[HSE06] wurtzite GaN with 12.5% Be and 12.5% Si on the cation sublattice, stress-free, one quasi-random Ga36Be6Si6N48 cell (remark: this method missed its lab check): theoretical band gap (counting any defect levels) = 3.30 eV
[HSE06] t-phase HfO2 (space group P42/nmc) with 3.12 cation% C, stress-free, one quasi-random Hf31CO64 cell (remark: not checked against measurements; the tetragonal cell is distorted, and is tetragonal only on average): theoretical band gap (counting any defect levels) = 6.15 eV
[HSE06 on r²SCAN+rVV10 geometries] t-phase ZrO2 (space group P42/nmc) with 6.25 cation% Ce, clamped to the polar phase's (111) plane at -3% biaxial strain, in its own lowest orientation, one quasi-random Zr30Ce2O64 cell (remark: not checked against measurements; the tetragonal cell is distorted, and is tetragonal only on average): theoretical band gap (counting any defect levels) = 4.16 eV
[r²SCAN+rVV10//rev-vdW-DF2] HgI2-type ZnCl2 (remark: has imaginary modes; on a k-mesh that can miss the band edges): theoretical band gap = 4.32 eV
[optB88-vdW//rev-vdW-DF2] Ta2O5 (C2/m) (remark: has imaginary modes; on a k-mesh that can miss the band edges): theoretical band gap = 2.36 eV [measured: Ta2O5 (phase not stated): band gap 4.0 eV (approximate)]
[rev-vdW-DF2 with spin-orbit coupling] 5-layer stack of MoS2 in AbA BcB CbC BcB CaC stacking, sites lettered from the bottom, anions in capitals (remark: not checked against measurements): theoretical band gap = 0.93 eV
[r²SCAN+rVV10] 180° domain wall on the (100) plane in tetragonal BaTiO3, at -1% biaxial strain across the polar axis (remark: not checked against measurements): theoretical band gap (of a single domain, on the supercell's k-mesh) = 2.29 eV, theoretical band gap (with the walls, on the supercell's k-mesh) = 2.28 eV, valence band edge relative to a single domain's = 0.00 eV, conduction band edge relative to a single domain's = -0.01 eV
[HSE06 on r²SCAN+rVV10 geometries] tetragonal (P42/nmc) ZrO2:In with In at a cation-site fraction of 6.25% and compensating V_O at an O-site fraction of 1.56%, clamped to the polar phase's (111) plane at -2% biaxial strain, in its own lowest orientation, one quasi-random Zr30In2O63 cell (remark: not checked against measurements): theoretical band gap (counting any defect levels) = 5.27 eV